## oxygen vacancy near the a-HfO2/a-InGaZnO4 interface, 6.7 Å into the amorphous InGaZnO4 from interface 2, total charge 0, reaction: the O vacancy + H2 → 2 H on its cations
r²SCAN+rVV10 results
remark: one path at one site in one model; may include a change elsewhere in the stack; the reactants have a lower arrangement; not checked against measurements
EIS − E(site⁰) − E(H2, gas): 0.57 eV

## normal Zn-O bond near the interface of a-Al2O3 on a-In3GaZn2O8, 0.6 Å into the amorphous In3GaZn2O8 from interface 2, total charge 0, reaction: Zn-O + H2 → Zn-H + H-O
HSE06 results
remark: one path at one site in one model; may include a change elsewhere in the stack; the reactants have a lower arrangement; not checked against measurements
EIS − E(site⁰) − E(H2, gas): 1.68 eV